Computed values

orthorhombic LaPd3Pt2(131) [Cmmm, #65]; r²SCAN; surface energy 1.51 J/m2
tetragonal La4Cu3O4S4 [I-42m, #121]; r²SCAN; bulk modulus 82 GPa
Ag2CdSiSe3S [Cm]; r2SCAN+rVV10; bulk modulus 55 GPa
monoclinic Sc8NiCu2 [C2/m, #12]; r²SCAN (remark: the magnetic order is undecided); largest atomic moment 0.49 μB; magnetisation 0.09 T; size of the spin polarisation at Fermi level 47 %
monoclinic Sr15MnGe16O48 [Cm, #8]; r²SCAN; formation energy -2.38 eV/atom
orthorhombic Sc5Hf5Si6 [Amm2, #38]; r2SCAN, with faces that a learned potential relaxed and DFT didn't; formation energy of a 5 nm particle, from slabs that a learned potential relaxed and DFT didn't -0.491 eV per atom
PbY2O2 [I4/mmm]; r2SCAN+rVV10; shear modulus 36 GPa; Young's modulus 91 GPa
monoclinic V15CuC8 [Cm, #8]; r²SCAN; density 5.95 g/cm³; energy above competing phases 104 meV/atom; cohesive energy 6.07 eV/atom; states at Fermi level 0.43 per eV per atom
tetragonal CuZn2GaTe4 [I-4, #82], treated as non-magnetic; r²SCAN; formation energy -0.45 eV/atom
orthorhombic LiB6C(131) [Amm2, #38]; r2SCAN+rVV10 (remark: may be polar); surface energy 3.34 J/m2
Mo4FeB3 [I4/mcm]; r²SCAN; bulk modulus 297 GPa
rhombohedral Y5Zr3N8 [R-3m, #166], interstitial phosphorus; r²SCAN; change of the cell's net moment with one P atom added 0.00 μB
tetragonal Cr8Ru [I4/mmm, #139]; GGA-PBEsol; formation energy 0.05 eV/atom
orthorhombic Nd3GaO6 [Cmc21, #36]; HSE06; formation energy -3.14 eV/atom
siliceous ferrierite (SiO2) [Immm]; DD-r2SCANH; theoretical band gap 11.15 eV; vs measured: SiO2 (hexagonal, P3121): band gap = 8.9 eV (direct)
monoclinic Sr2GaPbN [P21/m, #11], neutral nitrogen vacancy; r²SCAN; change of the net moment by a vacancy 0.00 μB